Simulation summary

According to HSE06 on r2SCAN+rVV10 geometries, the 2H polytype of MoSe2 (P63/mmc) with oxygen replacing 6.25% of the selenium (2.0×10²¹ dopant atoms per cm³) (bulk layered crystal, periodic array of neutral dopants, at the undoped r2SCAN+rVV10 lattice, no spin-orbit coupling) (remark: not checked against measurements) has an energy of the conduction-band valley on the K→H line at 0.25 of its length relative to the CB minimum, undoped host of 0.172 eV, a doped-minus-undoped energy of the conduction valley at 0.25 of the way from K to H relative to the conduction band edge of -0.285 eV, an Ev − Ev,K (undoped host) of 0.274 eV and a change on doping of the energy by which the K valence valley sits below EV of 0.194 eV.